Formula & Theory & Remark & Result \\
\hline
a single Mg adatom on Cu(110) & transition-state theory on PBEsol with r2SCAN+rVV10's prefactor & the same calculation in r2SCAN+rVV10 missed its lab check on barriers & per-path rate constant for hopping in the lowest-barrier direction at 25 °C 1.3e+10 s⁻¹; per-path rate constant for hopping in the lowest-barrier direction at 100 °C 3.9e+10 s⁻¹; per-path rate constant for hopping in the lowest-barrier direction at 250 °C 1.3e+11 s⁻¹ \\
single Nb_ad on bare, dimerized Si(100) (buckled, p(2×2)) & transition-state theory on PBEsol with r2SCAN+rVV10's prefactor & the same calculation in r2SCAN+rVV10 missed its lab check on barriers; assumes that the spin changes freely along the path & per-path rate constant for hopping in the lowest-barrier direction at 25 °C 6.1e-25 s⁻¹; per-path rate constant for hopping in the lowest-barrier direction at 100 °C 1.8e-17 s⁻¹; per-path rate constant for hopping in the lowest-barrier direction at 250 °C 5.6e-09 s⁻¹; per-path rate constant for hopping in the lowest-barrier direction at 400 °C 0.00029 s⁻¹ \\
single Re atom adsorbed on Pd(111) & transition-state theory on r2SCAN+rVV10 with PBEsol's prefactor & this method missed its lab check on barriers; functionals disagree on its spin; the slab's magnetism may be an artefact; only a scale, as the barrier is under 3 kT & per-path rate constant for hopping in the lowest-barrier direction at 100 °C 2.6e+11 s⁻¹; per-path rate constant for hopping in the lowest-barrier direction at 250 °C 5.5e+11 s⁻¹; per-path rate constant for hopping in the lowest-barrier direction at 400 °C 8.3e+11 s⁻¹ \\
one Ta adatom on strained Ir(111) (ε$_{xx}$ = ε$_{yy}$ = +3%) & transition-state theory on RPBE with r2SCAN+rVV10's prefactor & not checked against measurements & per-path rate constant for hopping in the lowest-barrier direction at 25 °C 800 s⁻¹; per-path rate constant for hopping in the lowest-barrier direction at 100 °C 65000 s⁻¹; per-path rate constant for hopping in the lowest-barrier direction at 250 °C 9.7e+06 s⁻¹; per-path rate constant for hopping in the lowest-barrier direction at 400 °C 1.6e+08 s⁻¹ \\
single Mo adatom on Al(111) with Pd in a quarter of its top layer & transition-state theory on r2SCAN+rVV10 & not checked against measurements; the adatom is partly embedded, or the surface buckles under it; functionals disagree on its spin; the added element's arrangement is assumed & per-path rate constant for hopping in the lowest-barrier direction at 25 °C 0.35 s⁻¹; per-path rate constant for hopping in the lowest-barrier direction at 100 °C 160 s⁻¹; per-path rate constant for hopping in the lowest-barrier direction at 250 °C 160000 s⁻¹; per-path rate constant for hopping in the lowest-barrier direction at 400 °C 7.7e+06 s⁻¹ \\